Simulation summary

Compound; Space group; Method; net spin moment [μB/atom]
Cu3MoCl6; P31m; r2SCAN+rVV10; 0.00